Simulation summary

crystal & space group & system & theory & remark & surface formation energy [J/m²] & expt. \\
\hline
(10-10) Al₅GaN₆ surface & #157 & 9.4 Å film & SevenNet-l3i5 (machine-learned potential) & - & 2.22 & - \\
(111) cubic potassium hexabromoplatinate surface & - & 17.3 Å film & SCAN & doubtful: it includes the strain energy of another functional's geometry & 0.08 & - \\
(11-20) FeCoSi₄ surface & #166 & 7.6 Å film & SevenNet-l3i5 (machine-learned potential) & - & 1.71 & - \\
Al2O3 & R-3 & (11-20) surface, 7.2 Å film & MACE-MPA-0 (machine-learned potential) & - & 1.59 & Al2O3 (phase not stated): mean surface energy 0.905 J/m² (face) \\